Computed values

With PBEsol, we obtain for rhombohedral MgTi [R-3m] (on the lattice of MgHf) a density of electronic states g(E) within roughly 0.2 eV on either side of the Fermi level of 1.010 states/eV per atom and an average band velocity magnitude at E_F of 2.414 10⁵ m/s.
Calculations on W3MoS8 [P-6m2] (+1.5% shear strain between [1-100] and [0001]) with PBEsol yield a harmonic mean of the directional hole effective masses of 0.639 m_0.
With LDA, we obtain for rhombohedral GaO₄ScZn [R3m] a theoretical minimum vertical band gap of 1.803 eV.
With PBEsol, we obtain for orthorhombic Co₂O₄Ru [Imma] a magnetization M of 0.39 Bohr magnetons per atom.
Calculations on KVS2 [R3m] with SevenNet-0 (machine-learned potential) yield a lowest q = 0 optical phonon frequency ν_opt (minus sign if imaginary) of 101.0 1/cm.
Calculations on alpha-FeSO4 [Cmcm] (-2.4% uniaxial strain along [100]) with LDA+U yield a magnetization M of 0.67 Bohr magnetons per atom.
With PET-OMAD-S (machine-learned potential), we obtain for orthorhombic MoN₃W₂ [Imm2] (Imm2 order with 50% unlike pairs) a volume of 10.0 Å³ per atom.
With PBE+D3(BJ), we obtain for monoclinic Re₄SSe₅Te₂ [Pm] a calculated density of 9.593 g/cm3, a mean nearest-neighbour (NN) spacing of 2.507 Å, an a-axis lattice constant of 5.963 Å, a unit cell dimension b of 3.157 Å, a c-axis lattice parameter of 13.12 Å and a conventional unit-cell parameter β of 90.32 deg.